Simulation summary

[HSE06 on r2SCAN geometries] amorphous In-Zn oxide (In:Zn = 1:2), O atom (bonded to 1 In and 3 Zn at 1.97 to 2.07 Å), defect-free, quenched sample 1 (remark: such values missed their lab check; a learned potential made the glass; the sign means little, as η is near 1): electric quadrupole coupling constant C_Q of the O-17 nucleus = -2.60 MHz
[DFT-PBEsol] single W adatom on a pseudomorphic Ta monolayer on W(110) (remark: not checked against measurements; the added element's arrangement is assumed): surface migration energy by the hopping mechanism, easiest direction = 0.643 eV
[ωB97M-V//r2SCAN+rVV10] SiMe3(NHSiMe3) adsorbed on Si(100)-(2×1), with one Cl on each dimer atom, coverage 0.85 per nm², intact (remark: not checked against measurements): adsorption energy E_ads (negative = exothermic) = -0.56 eV
[DLPNO-CCSD(T)/CBS//B3LYP-D4 plus ωB97M-V/SMD solvation] aqueous cleavage of the Si-H bond of Si(OSiH3)(SiH3)2-H (a cluster model of silicon's native oxide) by water, 3 further explicit waters, in pure water, associative path (remark: this method missed its lab check; in ωB97M-V/SMD it lies below a neighboring minimum, so is no barrier from that side): G_rel of the 1st TS (Si–O formation with 2-fold H transfer, 25 °C, separated reactants as reference) = 110.3 kJ mol⁻¹
[r2SCAN+rVV10//rev-vdW-DF2] reaction Ni(Cp)* + H* → Ni* + CpH* on Ni-terminated δ-Ni2Si(100) (axes b < a < c) (remark: this method puts whole depositions too far uphill): ΔE_rxn (species adsorbed separately) = 0.05 eV
[transition-state theory on HSE06-D3(BJ)//r2SCAN+rVV10] otherwise H-covered Si(001)-2×1, reaction C2H4(g) → C2H4* (addition to dangling bonds; one C atom bonds to each site) at the two atoms of one dimer (bare Ge and bare Ge), 2.36 nm² cell (remark: r2SCAN+rVV10 missed its lab check on barriers): log10 of the gas-surface reaction rate in s⁻¹ per free site at a reactant gas pressure of 1 Torr and 400 °C = 4.0, log10 of the gas-surface reaction rate in s⁻¹ per free site at a reactant gas pressure of 1 Torr and 600 °C = 3.6, log10 of the gas-surface reaction rate in s⁻¹ per free site at a reactant gas pressure of 1 Torr and 800 °C = 3.3, log10 of the gas-surface reaction rate in s⁻¹ per free site at a reactant gas pressure of 1 Torr and 1000 °C = 3.2, log10 k (s⁻¹) for barrier crossing from the adsorbed state, 400 °C = 9.7, log10 k (s⁻¹) for barrier crossing from the adsorbed state, 600 °C = 10.3
[rev-vdW-DF2] CH₂CHO* → CH₂CH* + O* on Mo(110) (remark: this method missed its lab check): activation energy from the adsorbed reactant = 0.55 eV
[RPBE//rev-vdW-DF2] the reaction CH3I* → CH3* + I* on N/Ti-terminated TiN(100): transition-state energy relative to the gas-phase reactant = 0.48 eV